DFT results

Crystal; Symmetry; Case; Functional; Remark; Result
Lu1 Sc3 Se4; Pm-3m; -; r2SCANh; -; calculated bandgap energy 0.00 eV
Cs14Rb4O7; P-3; -; r2SCAN+rVV10; -; volume 46.8 Å³ per atom
GdMgRuB6; Pmma; -; r2SCAN; the magnetic order is undecided; magnetization M 0.77 μ_B/atom
H1 Na3 Te1; Pnma; -; r2SCAN; -; incompressibility 21 GPa
Be2 N3 P1; Cc; temperature: 300; r2SCAN; -; lattice thermal conductivity along the c axis at 300 K (BTE, r2SCAN) 160.08 W/mK
Ca1 Co1 Gd1 Ni3; R3m; -; r2SCAN; -; "crystal density 7.76 g/cm^3; E_compound − E_competing phases 57 meV per atom; atomisation energy per atom 4.28 eV/atom; N(EF) 0.41 per eV per atom"
Co3 Fe1; P4/mmm; -; G0W0@PBEsol; -; "electron lifetime at 2 eV (G0W0 on PBEsol) 2.7 fs; PBEsol+G₀W₀ inelastic mean free path (IMFP) of 2 eV electrons 2.0 nm; PBEsol+G₀W₀ inelastic mean free path (IMFP) of 5 eV electrons 1.3 nm; inelastic lifetime τ of 2 eV holes from PBEsol-based G0W0 3.3 fs; hole inelastic mean free path at 2 eV (G0W0 on top of PBEsol) 0.6 nm; majority-to-minority electron IMFP ratio λ↑/λ↓ at 2 eV from G₀W₀ with a PBEsol starting point 15.4"
La6 O26 Sr21(1 1 0) slab; I4/mmm; -; r2SCAN; -; specific surface energy 0.49 J m⁻²